* amorphous multicomponent oxide with In, Ga and Zn cations in a mole ratio of 2:3:1, In atom (neighbours O at 2.09, 2.11, 2.13, 2.21 and 2.32 Å; nearest metal In at 2.99 Å; 1.93 Å from the defect) at an O vacancy with one H 3.3 Å away (charge 0; as H on metal; the missing O was bonded to 2 In, 1 Ga and 1 Zn; the metals nearest to the vacant site are In at 1.9 Å, In at 2.0 Å, In at 2.6 Å, In at 2.8 Å and Ga at 3.4 Å): r²SCAN (remark: not checked against measurements; a learned potential made the glass; this method's Ga and In couplings were 30 to 70% too small in two measured radicals; the isotropic part lacks core polarization; this form is never the stable one in HSE06) a_iso(¹¹⁵In) 817 MHz, principal ¹¹⁵In hyperfine coupling constant of least magnitude 771 MHz, principal ¹¹⁵In hyperfine coupling constant of intermediate magnitude 773 MHz, ¹¹⁵In hyperfine coupling tensor principal component (largest in magnitude) 907 MHz